Computed values

Formula  Symmetry  Method  Atomic volume [Å^3/atom]
ordered Ta0.5Nb0.5Co3  Fm-3m, cubic  PBEsol  11.6